compound; space group; system; method; r2SCAN+G0W0 band gap with SOC [eV]; CBM spin splitting (G0W0+SOC, r²SCAN starting point) [eV]; energy of the lowest unoccupied d level above the conduction band minimum (G0W0 on r2SCAN, with SOC) [eV]
Cr1 Mn2 O6 Sb1; R3, #146; start: r²SCAN; spin-polarised G0W0@r²SCAN (with PBEsol+U's spin-orbit coupling added); 3.05; 0.00; 1.21
calcite-type iron borate; -; start: r²SCAN; spin-polarised G0W0@r²SCAN (with PBEsol+U's spin-orbit coupling added); 3.25; 0.00; 0.00
cubic perovskite MgCoH3; -; start: r²SCAN; spin-polarised G0W0@r²SCAN (with PBE+U's spin-orbit coupling added); 1.71; 0.00; 0.00
Ruddlesden-Popper Sr2MnO4; -; start: r²SCAN; spin-polarised G0W0@r²SCAN (with PBEsol+U's spin-orbit coupling added); 2.56; 0.00; 0.00